tetragonal CuGa2O4 (copper(II) gallate) [I41/amd] | Meep, on r2SCAN+U with the gap of HSE06 | polarization extinction ratio (PER) of the wire grid at 365 nm: 3.0 dB | wire-grid polarizer transmittance at 365 nm: 88 %
FeGe2 [I4/mcm], (101) surface | r²SCAN | surface formation energy: 1.04 J/m²
hexagonal FeTiAs [P-62m] | r²SCAN | magnetization M: 0.00 Bohr magnetons per atom
FeCo5 [Cmmm], (111) surface | r²SCAN | surface formation energy: 2.70 J/m²
τ-manganese aluminum [P4/mmm] | phonons alone in PBEsol, with the spins held in order, at 300 K (remark: relaxed again to a c axis 9% shorter than its try's) | electron MFP for e-ph scattering ℓe-ph(300 K): 10.9 nm | intrinsic (phonon-limited) resistivity ρ at room temperature: 14.18 μΩ cm
Sc4IrIn3 [P4/mmm], (104) surface | r2SCAN+rVV10 | surface formation energy: 1.35 J/m²
triclinic Bi2Ca2O5(100) [P-1] | r2SCAN+rVV10 | surface formation energy: 0.61 J/m²
trigonal GaCdPS [P3m1] | a fit to the RPA's screening (on r2SCAN's bands) | inverse range of the dielectric screening: 1.23 Å⁻¹